First-principles data

LaMg2Al in F-43m / r2SCAN meta-GGA / unscreened plasma frequency 3.32 eV / root mean square (RMS) electron velocity on the Fermi surface 6.19 ×10⁵ m/s / ρλ 29.1 ×10⁻¹⁶ Ω m²
V5Mo4 in I4/mmm / r2SCAN meta-GGA / unscreened plasma frequency 6.50 eV / root mean square (RMS) electron velocity on the Fermi surface 5.14 ×10⁵ m/s / ρλ 6.48 ×10⁻¹⁶ Ω m² / minimum plasma frequency 6.19 eV / maximum plasma frequency 7.09 eV / product of bulk resistivity and mean free path (ρ0λ) along the optimal axis 5.52 ×10⁻¹⁶ Ω m²
Y2CoRhAl in Imm2, no. 44 / r2SCAN meta-GGA / unscreened plasma frequency 2.06 eV / root mean square (RMS) electron velocity on the Fermi surface 2.50 ×10⁵ m/s / ρλ 32.6 ×10⁻¹⁶ Ω m² / minimum plasma frequency 1.51 eV / maximum plasma frequency 2.82 eV / product of bulk resistivity and mean free path (ρ0λ) along the optimal axis 19.3 ×10⁻¹⁶ Ω m²
zinc monoantimonide (ZnSb) in Imm2, no. 44 / r2SCAN+rVV10 / unscreened plasma frequency 5.29 eV / root mean square (RMS) electron velocity on the Fermi surface 10.4 ×10⁵ m/s / ρλ 21.3 ×10⁻¹⁶ Ω m² / minimum plasma frequency 1.90 eV / maximum plasma frequency 8.38 eV / product of bulk resistivity and mean free path (ρ0λ) along the optimal axis 10.2 ×10⁻¹⁶ Ω m²
LaAuZn in P6_3/mmc, no. 194 / r2SCAN meta-GGA / unscreened plasma frequency 4.25 eV / root mean square (RMS) electron velocity on the Fermi surface 5.20 ×10⁵ m/s / ρλ 15.7 ×10⁻¹⁶ Ω m² / minimum plasma frequency 4.18 eV / maximum plasma frequency 4.29 eV / product of bulk resistivity and mean free path (ρ0λ) along the optimal axis 15.5 ×10⁻¹⁶ Ω m²
Zr2AlGe3 in Amm2, no. 38 / r2SCAN meta-GGA / unscreened plasma frequency 3.50 eV / root mean square (RMS) electron velocity on the Fermi surface 5.78 ×10⁵ m/s / ρλ 24.9 ×10⁻¹⁶ Ω m² / minimum plasma frequency 2.64 eV / maximum plasma frequency 4.53 eV / product of bulk resistivity and mean free path (ρ0λ) along the optimal axis 16.1 ×10⁻¹⁶ Ω m²
Co2PdPtGe2 in P4mm, no. 99 / r2SCAN meta-GGA / unscreened plasma frequency 1.67 eV / root mean square (RMS) electron velocity on the Fermi surface 2.34 ×10⁵ m/s / ρλ 47.1 ×10⁻¹⁶ Ω m² / minimum plasma frequency 1.52 eV / maximum plasma frequency 1.73 eV / product of bulk resistivity and mean free path (ρ0λ) along the optimal axis 45.0 ×10⁻¹⁶ Ω m²
Ca2GdO3 in P-3m1, no. 164 / r2SCAN meta-GGA / unscreened plasma frequency 2.75 eV / root mean square (RMS) electron velocity on the Fermi surface 4.89 ×10⁵ m/s / ρλ 32.9 ×10⁻¹⁶ Ω m² / minimum plasma frequency 0.85 eV / maximum plasma frequency 3.31 eV / product of bulk resistivity and mean free path (ρ0λ) along the optimal axis 22.7 ×10⁻¹⁶ Ω m²